Simulation summary

V2TaMoSi4 (Pmm2) by PBE → density of states within about 0.4 eV of the Fermi level 0.606 states/eV per atom
Sn2CdSeTe2 (P3m1), As(Se) center, 1 in 4 by PBE (remark: doubtful) → density of states within about 0.4 eV of the Fermi level 0.248 states/eV per atom
MoSiC2 (P63mc) by PBEsol → density of states within about 0.4 eV of the Fermi level 0.509 states/eV per atom
ordered NbSe1.5Te0.5 (P3m1), Te(Se) (q = 0) center (site 2 of 3), under +1% of biaxial strain in the (0001) plane, 24-atom cell by PBE+D3(BJ) → density of states within about 0.4 eV of the Fermi level 0.676 states/eV per atom
Hf3W3Sb2 (R32), Ge(Sb) center, 25% Ge by r2SCAN+D3(BJ) → density of states within about 0.4 eV of the Fermi level 0.538 states/eV per atom
C49 TiSi2 (Cmcm) by PBE → density of states within about 0.4 eV of the Fermi level 0.295 states/eV per atom
LaCu2Si2 (I4/mmm) by r2SCAN → density of states within about 0.4 eV of the Fermi level 0.264 states/eV per atom
OsPt4 (R-3m), v(Os) (q = 0) center, 35-atom cell by PBE+rVV10L → density of states within about 0.4 eV of the Fermi level 1.158 states/eV per atom
ordered Zr0.75Ti0.25C (Pm-3m) by rev-vdW-DF2 → density of states within about 0.4 eV of the Fermi level 0.166 states/eV per atom
W3AlMo2N6 (Cm) by r2SCAN → density of states within about 0.4 eV of the Fermi level 0.304 states/eV per atom
Ga4N2PAs (P3m1) by PBEsol → density of states within about 0.4 eV of the Fermi level 0.081 states/eV per atom
WRuO4 (Cmmm), P(O) center (next to 2 Ru and 1 W), 25% P by MS2 → density of states within about 0.4 eV of the Fermi level 0.453 states/eV per atom
Na2In3Sn2Pb (Pmmm) by PBE → density of states within about 0.4 eV of the Fermi level 0.487 states/eV per atom, energy of mixing from Na2In3Pb3 and Na2In3Sn3 in the Pmmm structure 2.588 meV/atom
Pt2Ru3 (I4/mmm), Pd substituting for Pt, under -0.8% of biaxial strain in the (001) plane, 25% Pd by LAK → density of states within about 0.4 eV of the Fermi level 1.067 states/eV per atom
GaSb (I-4m2), v(Sb) (q = 0) center, 32-atom cell by PBE → density of states within about 0.4 eV of the Fermi level 0.446 states/eV per atom
HfPtSi2 (Pmc21) by PBEsol (remark: doubtful: it relaxed to a cell whose proportions differ from the given one's by over 8%) → density of states within about 0.4 eV of the Fermi level 0.446 states/eV per atom